[HSE06 on r²SCAN geometries] reconstruction of clean monoclinic HfO2(001) in which 2 Br were then put in place of O at 0.9 per nm², recoil ejection of Hf from the surface, outward normal kick, Hf site with 5 Hf-O and 1 Hf-Br bonds to the surface, 1.92 Å down from the uppermost atom, 1.06 nm² surface cell at 0 K (remark: not checked against measurements): frozen-atom removal energy (to take neutral Hf far away with every atom frozen) = 23.72 eV